Ba1 Nb2 O6 Pb1 (No. 123) by MACE-MPA-0 (machine-learned potential) => ΔE$_{f}$ -2.50 eV atom⁻¹
WReS2Te2 (P-6m2) by GGA-PBE (remark: doubtful: it includes the strain energy of another functional's geometry) => ΔE$_{f}$ -0.08 eV atom⁻¹
O2 Sn1 (No. 180) by LDA => ΔE$_{f}$ -1.48 eV atom⁻¹; vs expt.: O2 Sn1 (tetragonal, P42/mnm): formation enthalpy = -580.7 kJ/mol (298 K)
Bi1 Se4 Ta1 (No. 65) by MACE-MPA-0 (machine-learned potential) => ΔE$_{f}$ -0.38 eV atom⁻¹
Al4 C2 Ge1 (No. 160) by GGA-PBE (remark: doubtful: it includes the strain energy of another functional's geometry) => ΔE$_{f}$ 0.09 eV atom⁻¹
Bi1 Cl12 Cs4 Ta1 (No. 164) by LDA (remark: doubtful: it includes the strain energy of another functional's geometry) => ΔE$_{f}$ -1.76 eV atom⁻¹
C2 Hg1 Sc1 (No. 129) by GGA-PBE => ΔE$_{f}$ 0.29 eV atom⁻¹
ordered NiGe$_{0.25}$Si$_{0.75}$ (No. 6) by GGA-PBEsol (remark: doubtful: it includes the strain energy of another functional's geometry) => ΔE$_{f}$ -0.51 eV atom⁻¹
Ba2 Hf1 Nb1 O6 (No. 123) by GGA-PBEsol => ΔE$_{f}$ -3.16 eV atom⁻¹
Ge1 Mg4 O8 Si1 (No. 156) by LDA => ΔE$_{f}$ -2.88 eV atom⁻¹
Sn9Si3O16 (C222) by PW91 (remark: doubtful: it includes the strain energy of another functional's geometry) => ΔE$_{f}$ -1.77 eV atom⁻¹
Hf2 N3 Ti2 (No. 160) by r²SCAN (remark: doubtful: it includes the strain energy of another functional's geometry) => ΔE$_{f}$ -1.63 eV atom⁻¹
Ge5 Se2 Sn1 Te4 (No. 8) by LDA => ΔE$_{f}$ -0.14 eV atom⁻¹
Hg3 Ni1 O4 (No. 186) by PBE+U => ΔE$_{f}$ -0.56 eV atom⁻¹
Cu2 Li2 S4 Sn1 (No. 121) by GGA-PBEsol (remark: doubtful: it includes the strain energy of another functional's geometry) => ΔE$_{f}$ -0.51 eV atom⁻¹
Re1 S3 Se1 Ti1 (No. 156) by PET-OMat-S (machine-learned potential) (remark: doubtful: it includes the strain energy of another functional's geometry) => ΔE$_{f}$ -0.65 eV atom⁻¹
In2 S1 Se2 (No. 187) by MACE-MPA-0 (machine-learned potential) => ΔE$_{f}$ -0.32 eV atom⁻¹
Mo2ZrN3 (P-6m2) by RPBE (remark: doubtful: it includes the strain energy of another functional's geometry) => ΔE$_{f}$ -0.45 eV atom⁻¹
Hf2 Nb1 O8 Zr1 (No. 38) by GGA-PBE (remark: doubtful: it includes the strain energy of another functional's geometry) => ΔE$_{f}$ -3.11 eV atom⁻¹
Al5 As5 Ga2 Sb2 (No. 160) by PET-OMAD-S (machine-learned potential) => ΔE$_{f}$ -0.32 eV atom⁻¹
As1 P1 Sn1 Zn1 (No. 24) by GGA-PBEsol => ΔE$_{f}$ -0.17 eV atom⁻¹
Mn1 O8 Zn6 (No. 225) by r²SCAN => ΔE$_{f}$ -1.64 eV atom⁻¹
ordered AlSe$_{0.5}$S$_{0.5}$ (No. 160) by LDA => ΔE$_{f}$ -0.81 eV atom⁻¹
Cs2Zn2Sb2SeS5 (Cm) by PET-MAD-S 1.6 (machine-learned potential) => ΔE$_{f}$ -0.88 eV atom⁻¹
Hg4 Pt1 (No. 229) by RPBE => ΔE$_{f}$ 0.04 eV atom⁻¹; vs expt.: formation enthalpy = -9.1 kcal/mol, or -0.0789 eV/atom
Mo1 Ni1 Ru2 (No. 187) by GGA-PBE => ΔE$_{f}$ 0.12 eV atom⁻¹
Mo5 N6 Zr1 (No. 12) by SCAN (remark: doubtful: it includes the strain energy of another functional's geometry) => ΔE$_{f}$ -0.67 eV atom⁻¹
Al1 Ga1 In2 N4 (No. 115) by SevenNet-l3i5 (machine-learned potential) => ΔE$_{f}$ -0.40 eV atom⁻¹
Ge2 In1 O6 Ta1 (No. 123) by GGA-PBE => ΔE$_{f}$ -1.41 eV atom⁻¹
Ba1 Ca1 Hf2 O6 (No. 225) by SevenNet-0 (machine-learned potential) => ΔE$_{f}$ -3.35 eV atom⁻¹
Nb2TiC (P63/mmc) by r2SCAN+rVV10 (remark: doubtful: it includes the strain energy of another functional's geometry) => ΔE$_{f}$ -0.36 eV atom⁻¹
Bi1 Ca1 Hf1 O6 Sr1 (No. 216) by GGA-PBE => ΔE$_{f}$ -2.41 eV atom⁻¹